Computed values

YVSe4 (I41/a, #88) / DFT-r2SCAN / harmonic mean of the directional hole effective masses 1.131 m_e
LaInAl2N4 (I-4, #82) / MS1 (remark: doubtful) / harmonic mean of the directional hole effective masses 2.022 m_e
ordered Al0.25In0.75Se2 (Cm, #8) / PBEsol+D3(BJ) (remark: doubtful) / harmonic mean of the directional hole effective masses 0.573 m_e
CaZnAsH (R-3m, #166) / DFT (LDA) / harmonic mean of the directional hole effective masses 0.240 m_e
Sr2Sc2O5 (C2/m, #12) / DFT-PBEsol / harmonic mean of the directional hole effective masses 1.391 m_e / arithmetic mean of the Voigt and Reuss shear moduli 44.31 GPa / Hill-averaged Young's modulus 113.4 GPa / Poisson's ratio (Hill) 0.280 / polycrystalline longitudinal elastic wave velocity v_l 5.740 km/s
ordered Sc0.5In0.5N (P4/nmm, #129) / rSCAN / harmonic mean of the directional hole effective masses 0.509 m_e
K3Au3H4F2 (Cm, #8) / DFT-PBEsol / harmonic mean of the directional hole effective masses 1.536 m_e
In2S2Se (R-3m, #166) / SG4 / harmonic mean of the directional hole effective masses 0.865 m_e
K2SnPbF6 (Pm, #6) / DFT-r2SCAN (remark: doubtful) / harmonic mean of the directional hole effective masses 2.465 m_e
CaAg2SiS4 (I222, #23) / HISS / harmonic mean of the directional hole effective masses 0.385 m_e / arithmetic mean of the Voigt and Reuss shear moduli 13.10 GPa / Hill-averaged Young's modulus 36.03 GPa / highest zone-center phonon frequency of the computed cell 535.1 cm-1 / Poisson's ratio (Hill) 0.375 / polycrystalline longitudinal elastic wave velocity v_l 4.040 km/s
H4MgCdO4 (P1) / optB86b-vdW (remark: doubtful) / harmonic mean of the directional hole effective masses 1.244 m_e
SrAg2S2 (P-3m1, #164) / TASK / harmonic mean of the directional hole effective masses 0.513 m_e
CaInGaTe2S2 (P1, #1) / DFT-r2SCAN / harmonic mean of the directional hole effective masses 1.507 m_e
AlAsSiSe (P3m1, #156) / rSCAN / harmonic mean of the directional hole effective masses 0.430 m_e
SnSi4O9 (C2, #5) / AK13 (remark: doubtful) / harmonic mean of the directional hole effective masses 3.391 m_e
MgZnSn2Se3Te (Cm, #8) / DFT-r2SCAN / harmonic mean of the directional hole effective masses 0.285 m_e / arithmetic mean of the Voigt and Reuss shear moduli 14.53 GPa / Hill-averaged Young's modulus 37.26 GPa / highest zone-center phonon frequency of the computed cell 248.8 cm-1 / Poisson's ratio (Hill) 0.282 / polycrystalline longitudinal elastic wave velocity v_l 3.060 km/s